Relaxed structures from a DFT study of one Re atom on free-standing monolayer 1H-WS2 with a vacancy of one W and all its six S neighbours

They can include metastable forms and reference structures, such as a clean host or a free molecule. Learned potentials proposed many of the starting structures, and made any amorphous part.

A slab (ReS48W26, net moment 3 μB), relaxed in r2SCAN+rVV10:
75
Lattice="14.2655 8.2362 0 -14.2655 8.2362 0 0 0 17" pbc="T T F"
S 2.975 1.734 6.825
S -1.526 4.449 6.814
S 1.556 4.485 6.821
S -7.98 4.606 6.845
S -4.771 4.557 6.805
S 4.734 4.552 6.834
S 7.937 4.581 6.832
S -6.394 7.328 6.84
S -3.172 7.282 6.843
S 0 7.307 6.832
S 3.163 7.325 6.834
S 6.373 7.341 6.842
S 9.649 7.332 6.813
S -7.989 10.069 6.839
S -4.763 10.07 6.834
S -1.577 10.096 6.834
S 1.551 10.118 6.839
S 4.721 10.108 6.84
S 7.934 10.088 6.805
S -3.106 12.881 6.821
S -0.014 13.026 6.825
S -9.688 7.369 6.86
S 3.039 12.939 6.86
S -2.973 1.717 6.992
W -4.741 2.736 8.32
W -1.273 2.644 8.42
W 1.417 2.658 8.37
W 4.665 2.715 8.385
W -3.152 5.403 8.377
W 0.005 5.442 8.386
W -9.596 5.539 8.401
W -6.364 5.493 8.396
W 3.151 5.468 8.382
W 6.342 5.489 8.386
W 11.339 8.018 8.419
W -11.362 8.188 8.395
W -8.007 8.249 8.396
W -4.776 8.226 8.392
W -1.583 8.235 8.386
W 1.573 8.255 8.391
W 4.753 8.258 8.391
W 8.01 8.263 8.376
W -6.364 10.981 8.391
W -3.161 11.008 8.382
W 3.118 11.043 8.396
W 6.326 10.999 8.396
W -0.02 11.073 8.385
W -4.71 13.746 8.385
W -1.591 13.915 8.37
W 1.493 13.978 8.395
Re 13.896 8.444 8.793
S 2.947 1.74 9.947
S -4.736 4.515 9.92
S 1.555 4.469 9.933
S -7.975 4.603 9.949
S 4.73 4.554 9.938
S 7.939 4.586 9.942
S -6.388 7.33 9.95
S -3.171 7.273 9.93
S -0.003 7.303 9.942
S 3.162 7.317 9.943
S 6.381 7.344 9.93
S -9.691 7.378 9.934
S -7.993 10.074 9.946
S -4.757 10.074 9.943
S -1.58 10.098 9.939
S 1.544 10.12 9.946
S 4.724 10.102 9.95
S 7.987 10.078 9.92
S -3.093 12.89 9.932
S 3.03 12.938 9.934
S -0.033 13.049 9.948
S -1.536 4.437 9.954
S 9.655 7.347 9.953
S -1.915 1.105 10.195

A slab (ReS48W26, net moment 1 μB), relaxed in r2SCAN+rVV10:
75
Lattice="14.2655 8.2362 0 -14.2655 8.2362 0 0 0 17" pbc="T T F"
S -1.271 0.733 6.869
S 2.96 1.791 6.925
S -8.034 4.638 6.948
S -4.817 4.581 6.905
S 1.527 4.583 6.911
S 4.706 4.6 6.948
S 7.907 4.632 6.945
S -0.059 7.308 6.945
S -9.722 7.398 6.949
S -6.445 7.354 6.944
S 3.13 7.37 6.941
S -8.019 10.106 6.942
S -4.818 10.076 6.941
S -1.631 10.096 6.948
S 1.504 10.127 6.942
S 4.674 10.14 6.944
S 7.891 10.117 6.905
S -3.206 12.858 6.911
S -0.072 13.012 6.925
S 2.998 12.956 6.949
S -1.599 4.328 6.968
S -3.22 7.271 6.96
S 6.359 7.388 6.959
S 9.717 7.456 6.968
W -0.999 2.538 8.499
W -4.919 2.841 8.498
W 1.434 2.834 8.499
W 4.65 2.755 8.499
W -3.235 5.386 8.499
W -0.055 5.444 8.499
W -6.417 5.522 8.499
W 3.131 5.531 8.499
W 6.314 5.533 8.499
W -9.653 5.572 8.499
W 9.523 5.56 8.499
W 11.568 7.832 8.499
Re -14.032 8.1 8.504
W -11.373 8.239 8.499
W -4.827 8.233 8.499
W -1.635 8.237 8.499
W -8.051 8.282 8.499
W 1.525 8.272 8.499
W 4.722 8.299 8.499
W 7.983 8.344 8.498
W -6.402 11.015 8.499
W -3.225 10.994 8.499
W 6.274 11.032 8.499
W -0.061 11.067 8.499
W 3.068 11.066 8.499
W -1.737 13.812 8.499
W 1.444 13.965 8.499
S -1.599 4.329 10.029
S -8.034 4.638 10.049
S -3.22 7.27 10.038
S -9.722 7.398 10.048
S 6.359 7.389 10.038
S 9.716 7.456 10.029
S 2.997 12.956 10.048
S -1.281 0.739 10.131
S 2.96 1.791 10.073
S -4.816 4.58 10.092
S 1.527 4.583 10.087
S 4.706 4.6 10.05
S 7.907 4.632 10.052
S -0.058 7.308 10.052
S -6.445 7.354 10.054
S 3.13 7.37 10.057
S -8.019 10.106 10.056
S -4.818 10.076 10.057
S -1.631 10.096 10.05
S 1.504 10.127 10.056
S 4.674 10.14 10.054
S 7.891 10.117 10.092
S -3.206 12.858 10.087
S -0.071 13.012 10.073

A slab (ReS48W26, net moment 3 μB), relaxed in r2SCAN+rVV10:
75
Lattice="14.2655 8.2362 0 -14.2655 8.2362 0 0 0 17" pbc="T T F"
S -2.966 1.712 6.947
S -4.728 4.534 6.947
S 4.737 4.534 6.947
S -6.365 7.322 6.949
S -3.154 7.291 6.949
S 3.163 7.291 6.949
S 6.374 7.322 6.949
S -11.29 9.949 6.947
S -7.966 10.063 6.947
S -4.733 10.087 6.949
S -1.559 10.102 6.947
S 1.567 10.103 6.947
S 4.742 10.087 6.949
S 7.975 10.063 6.947
S 0.004 13.039 6.947
S -1.533 4.416 6.952
S 1.542 4.416 6.951
S -7.953 4.591 6.951
S 0.004 7.281 6.951
S -9.666 7.356 6.951
S 9.674 7.356 6.951
S -6.304 12.827 6.951
S -3.054 12.928 6.951
S 3.062 12.928 6.951
W -1.378 2.568 8.5
W 1.387 2.568 8.5
W -4.673 2.697 8.5
W -3.139 5.426 8.5
W 0.004 5.401 8.5
W 3.148 5.426 8.5
W -9.582 5.531 8.5
W -6.338 5.479 8.5
W 6.347 5.479 8.5
W -11.343 8.145 8.5
W 11.352 8.145 8.5
Re -14.261 8.233 8.5
W -7.988 8.241 8.5
W -4.751 8.233 8.5
W -1.572 8.236 8.5
W 1.581 8.236 8.5
W 4.759 8.233 8.5
W 7.996 8.241 8.5
W -9.584 10.933 8.5
W -6.342 10.985 8.5
W -3.126 11.033 8.5
W 3.134 11.033 8.5
W 6.351 10.985 8.5
W 0.004 11.069 8.5
W -4.675 13.767 8.5
W -1.53 13.987 8.5
W 1.539 13.986 8.5
S -1.533 4.416 10.049
S 1.542 4.416 10.049
S -7.953 4.591 10.049
S 0.004 7.281 10.049
S -9.666 7.355 10.049
S 9.674 7.355 10.049
S -6.304 12.827 10.049
S -3.053 12.928 10.048
S 3.062 12.928 10.049
S -2.966 1.712 10.053
S -4.728 4.534 10.053
S 4.737 4.534 10.053
S -6.365 7.322 10.051
S -3.154 7.291 10.051
S 3.163 7.291 10.051
S 6.374 7.322 10.051
S -11.29 9.948 10.052
S -7.966 10.063 10.053
S -4.733 10.087 10.051
S -1.559 10.102 10.053
S 1.567 10.103 10.053
S 4.742 10.087 10.051
S 7.975 10.063 10.053
S 0.004 13.039 10.052
